DFT results

Compound	Symmetry	Case	Method	Remark	Result
CuFe3Rh4	P4/mmm	Mn(Cu) center, 1 in every 4 substituted	DFT-PBEsol	-	unit cell dimension a 4.192 Å; c lattice constant 5.901 Å; average distance from the dopant site to its 8 nearest neighbors 2.553 Å; relative change in volume per atom 0.547 %
Al4Cu2IrNi	Cmm2	Pt(Ir) center, 1 in every 4 substituted	DFT (LDA)	doubtful: it includes the strain energy of another functional's geometry	substitutional energy 0.17 eV
AlInSb2	Cm	-	r2SCAN+D3(BJ)	doubtful: it includes the strain energy of another functional's geometry	E_f 0.04 eV atom⁻¹
Co2GeSn	P21/c	(001) face, slab thickness = 13.4 Å	DFT-PBEsol	-	work function 4.43 eV
CdLaPd	P-62m	(10-10) face, slab thickness = 13.2 Å	MGGAC	-	work function 2.96 eV
AlNV2	R-3m	-	DFT-r2SCAN	-	density of electronic states g(E) within roughly 0.4 eV on either side of the Fermi level 0.913 states/eV per atom
RuRh2Co2Al5	Cm	Cd substituting for Al (next to 6 Al, 3 Co, 4 Rh and 1 Ru), 1 in 15	DFT-r2SCAN	-	density of electronic states g(E) within roughly 0.4 eV on either side of the Fermi level 0.243 states/eV per atom
AgInTi	P63/mmc	(11-20) face, slab thickness = 7.0 Å	r2SCAN+D3(BJ)	-	specific surface energy 1.50 J/m²
Ga2SSe	R3m	isolated sheet, 2-layer stack	DFT (LDA)	-	harmonic mean of the directional hole effective masses 2.834 m_0
MgSeTe2Zn2	P3m1	I(Te) center (next to 3 Mg and 1 Zn), 1 in every 18 substituted	MACE-MPA-0+D3(BJ) (machine-learned potential)	-	substitutional energy -0.55 eV
CuTe4Zr2	Fd-3m	Zr(Cu) (q = 0) center, 28-site supercell, all Δμ = 0 relative to the elemental phases	SevenNet-l3i5 (machine-learned potential)	-	formation enthalpy -0.07 eV
AlGa3SeTe5	Cm	Bi(Te) center (site 2 of 5), 1 in every 15 substituted	revPBE0	doubtful: the k-mesh, or the interpolation on it, may be too coarse	calculated largest gap near EF 1.656 eV
Co2TaTi	P4/mmm	Ti(Ta) (q = 0) center, supercell size: 32 atoms	DFT-PBEsol	-	density of electronic states g(E) within roughly 0.4 eV on either side of the Fermi level 0.897 states/eV per atom
AlCd3InO6	R3m	-	DFT-HSE06	-	calculated largest gap near EF 1.472 eV; calculated gap between the highest occupied and lowest unoccupied levels 1.472 eV
Cd2HgTe4Zn	P-42m	-	Stillinger-Weber (force field)	-	GH 18.86 GPa; E_VRH 49.67 GPa; highest phonon frequency at q = 0 for the cell used in the calculation 249.0 cm^-1; excess enthalpy over a mechanical mixture of P-43m ZnHg3Te4 and P-43m ZnCd3Te4 -0.067 meV atom⁻¹; Poisson's ratio (Hill) 0.317; longitudinal sound velocity vl (polycrystalline) 3.315 km s⁻¹
AlGaSe4Sr	P4/nbm	(101) face, slab thickness = 12.0 Å	PBEsol+D3	doubtful: it includes the strain energy of another functional's geometry	specific surface energy 0.82 J/m²
NbWMo2	P4/mmm	neutral Nb vacancy, 32-atom cell, from the pure elements	DFT-r2SCAN	-	formation enthalpy 4.71 eV
Co6PdPtTi8	P2/m	-	DFT-PBEsol	doubtful	E_f -0.45 eV atom⁻¹
GaMg2	R32	-	DFT-r2SCAN	doubtful	density of electronic states g(E) within roughly 0.4 eV on either side of the Fermi level 0.333 states/eV per atom
GeIKO6	P312	-	DFT-HSE06	-	calculated largest gap near EF 4.637 eV; calculated gap between the highest occupied and lowest unoccupied levels 4.637 eV
AgCl3Mg	P-31m	(10-10) face, slab thickness = 17.0 Å	N12	-	calculated min. direct gap 3.338 eV
Ag2Cu	P-3m1	-	SOGGA	-	density of electronic states g(E) within roughly 0.4 eV on either side of the Fermi level 0.287 states/eV per atom
HgS3Sn2	I4/mmm	V(Hg) (q = 0) center, supercell size: 30 atoms	vdW-DF-C09	-	density of electronic states g(E) within roughly 0.4 eV on either side of the Fermi level 0.246 states/eV per atom
MgSe3TeZn3	R3m	(11-20) face, slab thickness = 10.3 Å	HISS+SOC	doubtful: it includes the strain energy of another functional's geometry	specific surface energy 0.37 J/m²
2H-niobium disulfide	-	Gd(Nb) center, 1 in every 8 substituted	PET-OMat-S (machine-learned potential)	doubtful: it includes the strain energy of another functional's geometry	substitutional energy 0.31 eV
KOsF6	R-3	(11-20) surface, 7.5 Å film	DFT-HSE06	-	total magnetic moment per atom 0.38 μB per atom
KSTl	P21/m	(100) face, slab thickness = 5.6 Å	vdW-DF3-opt1	doubtful: it includes the strain energy of another functional's geometry	specific surface energy 0.26 J/m²
In2S5	Cc	V(S) (q = 0) center (site 3 of 5), 28-atom supercell, In-rich conditions	AM05	doubtful: it includes the strain energy of another functional's geometry	formation enthalpy -0.09 eV
AgPd	P-6m2	(11-20) face, slab thickness = 4.2 Å	DFT-r2SCAN	-	density of electronic states g(E) within roughly 0.2 eV on either side of the Fermi level 0.767 states/eV per atom
AgAlS2 (silver aluminum sulfide)	P3m1	Cr(Ag) center, 1 in every 9 substituted	PBEsol+DMFT	-	largest screened d-shell local moment in the paramagnetic phase 4.724 Bohr magnetons; max. instantaneous d moment 4.755 Bohr magnetons
Al6CoNi4Rh	Pmm2	Au(Ni) center (site 4 of 4), 1 in every 8 substituted	BEEF-vdW	-	density of electronic states g(E) within roughly 0.4 eV on either side of the Fermi level 0.478 states/eV per atom; spin polarisation of the electronic states near the Fermi level -5.58 %; net spin magnetic moment per cell 1.528 Bohr magnetons; highest spin magnetic moment among all atomic sites 0.663 Bohr magnetons
MoSi4TiW2	Pmm2	V(Ti) (q = 0) center (next to 6 Si, 2 Ti and 4 W), 32-site supercell, all Δμ = 0 relative to the elemental phases	DFT-r2SCAN	-	formation enthalpy 2.19 eV